First-principles data

compound	symmetry	system	lab value	theory	remark	result
SrTl2As2	R-3m	-	-	WC	-	average volume per atom 29.4 Å3/atom
CuFeBr2I2	P1	-	-	PBEsol	-	speed of sound (shear waves, polycrystal) 1.170 km s⁻¹; Debye temperature (elastic) 122.0 K
Zn2B2SiO7	P-421m, no. 113	-	-	r²SCAN	-	average volume per atom 9.0 Å3/atom
MgSn2Bi2	R-3m, no. 166	-	-	r²SCAN+D3(BJ)	doubtful: it includes the strain energy of another functional's geometry	formation energy per atom 0.00 eV atom⁻¹
ZrCo2	Fd-3m, no. 227	-	-	PBEsol	-	lowest optical-branch frequency at the BZ center (negative for an imaginary mode) 106.0 cm^-1
SrIr2SiGe	I4mm, no. 107	-	-	PBEsol	-	elastic tensor component C33 147.5 GPa; elastic tensor component C44 82.04 GPa; isotropic Poisson ratio (VRH) 0.213; speed of sound (longitudinal, polycrystalline) 4.659 km s⁻¹; speed of sound (shear waves, polycrystal) 2.813 km s⁻¹; Debye temperature (elastic) 353.4 K
InPbTe2	P4/mmm, no. 123	-	-	PBEsol	-	average volume per atom 31.3 Å3/atom
Ba2Au3In4Ga	P-4m2, no. 115	under biaxial strain of -0.5% in the (100) plane	-	PBEsol	-	average volume per atom 25.4 Å3/atom
MoCo5	Cmmm, no. 65	-	-	LDA	-	density of states within about 0.2 eV of the Fermi energy 1.441 states/eV per atom; spin polarization near the Fermi level -18.96 %; largest on-site spin moment 1.105 μB
body-centered cubic silver orthophosphate	-	-	refractive index = 1.975 (cubic H2_1, at 589 nm)	PBE0	-	photon energy at which the absorption coefficient reaches 10 μm⁻¹ 5.383 eV; spectral reflectance at 589 nm 9.160 %; real refractive index (589 nm) 1.868; absorption index k at 589 nm 0.000; real refractive index (193 nm) 2.181; absorption index k at 193 nm 0.271
MnCdAl2	I4/mmm	-	-	HSE12s	not the ground state	density of states within about 0.2 eV of the Fermi energy 0.382 states/eV per atom; spin polarization near the Fermi level -20.10 %; largest on-site spin moment 4.552 μB
Pb3CdSe4	Amm2	at 1 GPa	-	LDA	-	average volume per atom 25.0 Å3/atom